Simulation summary

Crystal  Space group  Functional  Debye temperature from elastic wave velocities [K]
Nb3CoSb  P21/m  r²SCAN  352.4
TiRhSi  Pnma  GGA-PBEsol  514.3
Ag3MnF7  Cm  GGA-PBEsol  189.1
Sr3Au2Sn2  C2/m  GGA-PBEsol  182.5
Ca2RuIrO6  C2/m  MACE-MPA-0 (machine-learned potential)  454.3
Li2RaSnSe4  I-42m  GGA-PBEsol  196.1
CaLa2ZrO6  P21/c  GGA-PBEsol  449.7
MgCdTeS  Cm  GGA-PBEsol  201.9
AgAlSSe  Cc  PET-OMat-S (machine-learned potential)  240.3
GaAl4AsSb4  Imm2  PET-OMat-S (machine-learned potential)  284.7
Zr2TaGe2  P4/mbm  GGA-PBEsol  412.4
ScAuGa  Pnma  PET-MAD-S 1.6 (machine-learned potential)  249.6
ZnIn2S4  P-42m  GGA-PBEsol  266.2
K2SrCdBi2  P-4m2  r²SCAN  142.2
Ti4IrCo  P4/mmm  GGA-PBEsol  434.0
YTlGeBr6  P312  GGA-PBEsol  115.0